Calculated properties

formula, symmetry, system, theory, remark, result
Nb2Pt, No. 129, -, DFT (r2SCAN), -, volume 17 Å³/atom
CaAuCu4, No. 216, "neutral nitrogen interstitial (N_i), cell size N_atoms = 24", DFT (PBEsol), -, density of states within about 0.4 eV of the Fermi level 0.358 states/eV per atom
CaScSb, No. 129, "neutral scandium-on-calcium antisite defect (ScCa), cell size N_atoms = 24", DFT (PBEsol), -, density of states within about 0.4 eV of the Fermi level 1.007 states/eV per atom
AuAg, No. 51, "(001)-oriented surface, film thickness 20.0 Å", SevenNet-l3i5 (machine-learned potential), -, surface energy 0.6 J/m2
PtGaSi, F-43m, "Pb substituting for Si, 1 in 8", hybrid DFT (HSE06), -, density of states within about 0.4 eV of the Fermi level 0.270 states/eV per atom
RhNi3Se8, No. 164, "2D sheet, 1L nanosheet", r2SCAN+rVV10, -, density of states within about 0.2 eV of the Fermi level 0.358 states/eV per atom
BaAg3In, No. 107, "(100)-oriented surface, film thickness 7.5 Å", r2SCAN+SOC, -, density of states within about 0.2 eV of the Fermi level 0.576 states/eV per atom
ThOPo, No. 129, "2D sheet, 1L nanosheet", rVV10, -, electron effective mass 0.27 m_e
Fe5Co3B4, Cm, "neutral Co vacancy (next to 4 B, 4 Co and 7 Fe), 36-atom cell, from the pure elements", r2SCAN+rVV10, doubtful: it includes the strain energy of another functional's geometry, formation energy 2.0 eV
TiNbCo6, No. 187, -, DFT (r2SCAN), -, density of states within about 0.4 eV of the Fermi level 1.040 states/eV per atom
Ta3Al2, No. 127, "(100)-oriented surface, film thickness 10.4 Å", DFT (PBEsol), -, surface energy 2.9 J/m2
WPt5Zn4, P4/mmm, "(110) surface, 7.9 Å film", r2SCAN+rVV10, -, surface energy 2.4 J/m2
Zn3Se2Te, No. 9, "(010)-oriented surface, film thickness 18.4 Å", DFT (r2SCAN), -, surface energy 0.4 J/m2
WV2O6, P42/mnm, "(100) surface, 4.6 Å film", DFT (PBEsol), -, work function 5.0 eV
TlCdZrF7, No. 63, "copper substitutional on cadmium (CuCd), 1 of 4 replaced", DFT (r2SCAN), -, net spin moment of the cell 1 μB; largest spin moment on one atom 0.826 μB
Sc3RhPt3, No. 148, "zirconium substitutional on scandium (ZrSc), Zr doping level: 8.33%", DFT (PBEsol), -, density of states within about 0.4 eV of the Fermi level 0.516 states/eV per atom
Sc2Bi3SbTe9, No. 1, "neutral antimony-on-bismuth antisite defect (SbBi) (site 3 of 3), cell size N_atoms = 30", r2SCAN+D3(BJ), -, mean outward shift of the defect site's first shell of neighbours -0.049 Å; largest shift of a host atom 0.077 Å
SrMgGaGe2, I-4m2, -, DFT (PBEsol), -, elastic constant C33 82.99 GPa; elastic constant C44 15.87 GPa; Poisson's ratio (Hill average) 0.317; longitudinal speed of sound in a polycrystal 4.050 km/s; transverse speed of sound in a polycrystal 2.096 km/s; elastic Debye temperature 249.5 K
CuAl11, No. 12, "(100)-oriented surface, film thickness 7.2 Å", DFT (r2SCAN), -, surface energy 0.8 J/m2
IrO2, No. 136, "arsenic substitutional on oxygen (AsO), 1 of 16 replaced", hybrid DFT (HSE06), -, substitution energy 3.8 eV
Sr2RuCoO6, No. 12, "neutral vacancy on the ruthenium sublattice (VRu), cell size N_atoms = 40", DFT (r2SCAN), doubtful: two programs disagree under PBEsol, largest spin moment on one atom 2.233 μB
Sc4Co2Cu, No. 166, "(0001)-oriented surface, film thickness 14.1 Å", SG4, -, density of states within about 0.2 eV of the Fermi level 0.802 states/eV per atom
CaAg2Cu9, No. 12, "neutral vacancy on the copper sublattice (VCu) (site 2 of 3), 36 atoms per supercell, pure elements as reference", hybrid DFT (HSE06), doubtful: it includes the strain energy of another functional's geometry, formation energy 0.5 eV
SrZrSe3, No. 62, "(010)-oriented surface, film thickness 3.9 Å", hybrid DFT (HSE06), -, calculated band gap 2.5 eV